Simulation summary

HfSnO4 in Cmmm, +1% strain along [001], no Poisson relaxation by revTPSS → calculated E_g 2.15 eV
K2BiNbO6 in Pmm2 by r2SCAN meta-GGA → calculated E_g 0.00 eV